Calculated properties

| compound | space group | case | theory | result | observed |
|---|---|---|---|---|---|
| Bi₄MgS₇ | Cm | - | BSE on r²SCAN | linear dichroism of the S K edge 0.41 Mb; depth of the S K edge's first peak under the conduction band by the Bethe-Salpeter equation -0.4 eV | - |
| PtIn6Ge2O9 | Fm-3m | - | r²SCAN+rVV10 | energy of formation -1.67 eV per atom | - |
| L12 ScGa3 | Pm-3m | - | r2SCAN | energy of formation -0.51 eV per atom | - |
| KInO2 | R-3m | - | HSE06+D3 | volume 14.0 Å³ per atom | - |
| Cu2Ga2Se3S | C2 | - | an optimally tuned hybrid (PBE-based, with a spin-orbit correction) | calculated excess of the least direct gap over the band gap, by the optimally tuned hybrid 0.00 eV | - |
| MgSO3 | R-3 | - | HSE06 | calculated band gap 6.44 eV | - |
| In2TeS2 | I41md | - | HSE06 with spin-orbit coupling where it matters, at 300 K | density-of-states mass of the holes in HSE06 1.40 mₑ | - |
| BaV8O16 | P-1 | - | r²SCAN+U | bulk modulus 143 GPa | - |
| CsAu3Se2 | P-3m1 | - | HSE06 with spin-orbit coupling | inversion energy by HSE06 (negative if inverted) 2.50 eV; band gap by HSE06 with spin-orbit coupling 2.46 eV; topological band gap by HSE06 0.00 eV | - |
| GaSiTe | R-3m | - | r2SCAN | shear modulus 18 GPa; Young's modulus 44 GPa | - |
| CuMgInTe₃ | Cm | - | strained cells' stresses (r²SCAN) | longitudinal modulus, as AMSET was given it 68 GPa | - |
| Sm(OH)₃ | P6₃/m | - | HSE06+D3 | density 5.37 g/cm³; energy above competing phases -25 meV/atom | density 5210 kg/m³ (hexagonal) |
| In₂ZrSe₃ | P2₁/m | - | r²SCAN+rVV10 | density 5.69 g/cm³; energy above competing phases 39 meV/atom; cohesive energy 4.19 eV/atom | - |
| Y₄C₂F | R3̄m | temperature: 300 | Boltzmann equation in PET-MAD, on a structure that the potential relaxed and DFT didn't | mean width of the phonons, as a share of their frequency, at 300 K by the Boltzmann equation in a learned potential 4.00 %; share of the lattice thermal conductivity that is tunnelling between modes at 300 K by the Boltzmann equation in a learned potential 4.15 %; share of the heat-carrying phonons' scattering that is by four-phonon collisions at 300 K by the Boltzmann equation in a learned potential 18.5 %; free path beyond which half of the heat is carried at 300 K by the Boltzmann equation in a learned potential 14.6 nm | - |
| Sc₂W₃O₁₂ | Pbcn | - | HSE06 | static permittivity 7.3 | - |
| Ag₄Mn₃O₈ | R32 | - | r²SCAN+U | volume 11.8 Å³ per atom | - |